Calculated properties

When ZrNH in F$\bar{4}$3m, #216 is calculated with DFT-HSE06, the softest optical mode frequency at q = 0 (negative if unstable) is 363.9 cm⁻¹.
We ran optB88-vdW on TaWSe$_2$Te$_2$ in P$\bar{6}$m2, #187 and found that its softest optical mode frequency at q = 0 (negative if unstable) is 17.69 cm⁻¹.
When BeCd$_4$Se$_5$ in I$\bar{4}$, #82 is calculated with DFT-PBEsol, the softest optical mode frequency at q = 0 (negative if unstable) is 51.16 cm⁻¹.
When MgHgSe2 in P21/m is calculated with DFT-PBEsol, the softest optical mode frequency at q = 0 (negative if unstable) is 17.91 cm⁻¹, the lattice thermal conductivity at room temperature, averaged over x, y and z is 1.419 W/mK and the isotopically pure lattice thermal conductivity κ$_{pure}$ at room temperature, averaged over x, y and z is 1.429 W/mK.
When ordered Hg$_{0.5}$Cd$_{0.5}$S in Cm, #8 is calculated with Stillinger-Weber (force field), the softest optical mode frequency at q = 0 (negative if unstable) is 64.96 cm⁻¹.
When Nb$_2$CuCS$_2$ in P3m1, #156 (at 5 GPa) is calculated with SevenNet-0 (machine-learned potential), the softest optical mode frequency at q = 0 (negative if unstable) is 78.54 cm⁻¹.
We ran HSEsol+SOC on chalcopyrite ZnGeP$_2$ in I$\bar{4}$2d, #122 (+1% biaxial strain in the (110) plane, other dimensions held) and found that its softest optical mode frequency at q = 0 (negative if unstable) is 101.5 cm⁻¹.
When InTe-II (-3% uniaxial strain along [111]) is calculated with BLYP, the softest optical mode frequency at q = 0 (negative if unstable) is 53.10 cm⁻¹.